r2SCAN+SOC gives Sb2F7 in P21/m, no. 11 a spin-splitting energy ΔE (VB) of 0.00 meV, a linear-in-k valence-band spin-splitting parameter of 0.00 eV Å, a spin splitting ΔCB of 0.00 meV and a conduction-band spin-splitting constant α of 0.00 eV Å. r2SCAN+SOC predicts that Ta2OCl8 in C2/m has a spin-splitting energy ΔE (VB) of 0.00 meV, a linear-in-k valence-band spin-splitting parameter of 0.00 eV Å, a spin splitting ΔCB of 0.00 meV and a conduction-band spin-splitting constant α of 0.00 eV Å. r2SCAN+SOC predicts that Li4Y3BiS8 in R-3m, no. 166 has a spin-splitting energy ΔE (VB) of 0.00 meV, a linear-in-k valence-band spin-splitting parameter of 0.00 eV Å, a spin splitting ΔCB of 0.00 meV and a conduction-band spin-splitting constant α of 0.00 eV Å. r2SCAN+SOC gives Ca4Ta2O9 in Pbcn a spin-splitting energy ΔE (VB) of 0.00 meV, a linear-in-k valence-band spin-splitting parameter of 0.00 eV Å, a spin splitting ΔCB of 0.00 meV and a conduction-band spin-splitting constant α of 0.00 eV Å.